Simulation summary

Compound & Case & Functional & Remark & Result \\
\hline
Ru–ligand bond scission in Ru(CH$_3$NC(CH$_3$)NCH$_2$)* forming Ru* and CH$_3$NC(CH$_3$)NCH$_2$* on RuAl(100) with Al termination & - & harmonic transition-state theory on optB88-vdW//rev-vdW-DF2 & the same calculation in rev-vdW-DF2 missed its lab check on barriers & log10 of the forward rate constant in s⁻¹ at 200 °C -0.8; log10 of the forward rate constant in s⁻¹ at 300 °C 1.7; log10 of the forward rate constant in s⁻¹ at 400 °C 3.5; log10 of the backward rate constant in site⁻¹ s⁻¹ at 300 °C and unit coverages 1.8 \\
tetragonal P42/nmc Hf$_{0.5}$Zr$_{0.5}$O$_2$ with Sc substituting 6.25% of the cation sites and charge-compensating vacancies on 1.56% of the O sites & in-plane cell vectors of the polar phase's (111) plane scaled by -3% biaxial strain, own orientation of lowest energy, one special quasi-random Hf$_{15}$Zr$_{15}$Sc$_2$O$_{63}$ cell & r2SCAN+rVV10 & not checked against measurements; the tetragonal cell is distorted, and is tetragonal only on average & calculated VBM–CBM gap (counting any defect levels) 4.0 eV \\
reaction step from IrCl(CO)$_3$* and Si(CH$_3$)$_3$* to Ir(CO)$_3$* and SiCl(CH$_3$)$_3$* on the Ir(111) facet & - & rev-vdW-DF2 & this method missed its lab check & transition-state energy relative to the separately adsorbed reactants 1.30 eV \\
SiH$_4$* → SiH$_3$* + H* on Mo(110) already carrying 6.2 × 10¹⁴ Br adatoms/cm² & lateral cell area: 1.12 nm² & RPBE//rev-vdW-DF2 & an adsorbed state may be short-lived & transition-state energy relative to the separately adsorbed products 0.88 eV \\